Within DFT (r2SCAN), Sr₃Ca₃Zn₂ (space group Pmmm) ((1,1) superlattice) is found to have an average distance d_avg from Ca to the 12 nearest atoms of 3.851 Å.